Computed values

monoclinic Ni3Cu5 (space group Cm, #8), +2.25% equibiaxial strain in (001), other strain components zero
functional: PBE
remark: doubtful
electronic DOS in a window of about ±0.2 eV centered on the Fermi energy: 0.809 states/eV per atom

cubic Sn3ZnO4 (space group Pm-3m, #221)
functional: LDA
electronic DOS in a window of about ±0.2 eV centered on the Fermi energy: 0.216 states/eV per atom

trigonal PtSeTe (space group P3m1, #156)
functional: PBE
electronic DOS in a window of about ±0.2 eV centered on the Fermi energy: 0.335 states/eV per atom
mean Fermi velocity ⟨vF⟩: 5.486 10⁵ m/s

Nb3Se2S4, two-dimensional (2D) nanosheet
functional: r2SCAN
electronic DOS in a window of about ±0.2 eV centered on the Fermi energy: 0.890 states/eV per atom

rhombohedral Si5C3Ge2 (space group R3m, #160), (0001)-plane biaxial strain: -1%
functional: LDA
electronic DOS in a window of about ±0.2 eV centered on the Fermi energy: 0.236 states/eV per atom

post-perovskite calcium iridate, at a pressure of 8 GPa
functional: optB88-vdW
remark: doubtful
electronic DOS in a window of about ±0.2 eV centered on the Fermi energy: 0.648 states/eV per atom
maximum site-projected spin moment: 0.124 Bohr magnetons

trigonal CoCuSnBi (space group P3m1, #156), with the lattice vectors of AuCuSnBi
functional: r2SCAN+rVV10
electronic DOS in a window of about ±0.2 eV centered on the Fermi energy: 0.657 states/eV per atom
mean Fermi velocity ⟨vF⟩: 4.786 10⁵ m/s
spin polarization near the Fermi level: -35.46 %
maximum site-projected spin moment: 1.562 Bohr magnetons

tetragonal CaIrSi3 (space group I4mm, #107)
functional: LAK
electronic DOS in a window of about ±0.2 eV centered on the Fermi energy: 0.362 states/eV per atom

trigonal PtAuNi2Si2 (space group P3m1, #156), (0001)-plane biaxial strain: -0.5%
functional: LDA
electronic DOS in a window of about ±0.2 eV centered on the Fermi energy: 0.372 states/eV per atom
energy relative to the unstrained structure: 0.513 meV per atom
average in-plane stress (tensile positive): -1.165 GPa

orthorhombic NiCu2Al3 (space group Fmm2, #42)
functional: PBE
electronic DOS in a window of about ±0.2 eV centered on the Fermi energy: 0.430 states/eV per atom

hexagonal ordered Ta0.5Nb0.5C (space group P-6m2, #187), at a pressure of 5 GPa
functional: PBE
electronic DOS in a window of about ±0.2 eV centered on the Fermi energy: 0.440 states/eV per atom
mean Fermi velocity ⟨vF⟩: 6.004 10⁵ m/s

TiPtAl2 (space group Fm-3m), +1% uniaxial strain along [110]
functional: LDA
electronic DOS in a window of about ±0.2 eV centered on the Fermi energy: 0.893 states/eV per atom
mean Fermi velocity ⟨vF⟩: 2.425 10⁵ m/s
spin polarization near the Fermi level: 40.94 %
maximum site-projected spin moment: 1.335 Bohr magnetons

cubic gold (space group Im-3m, #229)
functional: r2SCAN
remark: doubtful
electronic DOS in a window of about ±0.2 eV centered on the Fermi energy: 0.274 states/eV per atom

tetragonal Hf2AgCd (space group P4mm, #99), (001)-plane biaxial strain: +3%
functional: PBEsol
remark: doubtful
electronic DOS in a window of about ±0.2 eV centered on the Fermi energy: 0.299 states/eV per atom

tetragonal cupric sulfide (space group P42/mmc, #131), at a pressure of 20 GPa
functional: PBE
remark: doubtful
electronic DOS in a window of about ±0.2 eV centered on the Fermi energy: 0.353 states/eV per atom

NaCu4Se3 (space group P4/mmm)
functional: PBEsol
electronic DOS in a window of about ±0.2 eV centered on the Fermi energy: 0.353 states/eV per atom
elastic modulus C11: 77.42 GPa
elastic modulus C12: 29.53 GPa
elastic modulus C13: 46.17 GPa
elastic modulus C33: 70.55 GPa
elastic modulus C44: -2.35 GPa